Formula, Case, Functional, Maximum Hirshfeld spin on an individual carbonyl ligand, Hirshfeld spin population on the pyridine ligand
gaseous Ni(CO)3(py)⁻, "doublet, anion of: tricarbonyl(pyridine)nickel", ωB97X-D3(BJ), 0.00, 0.98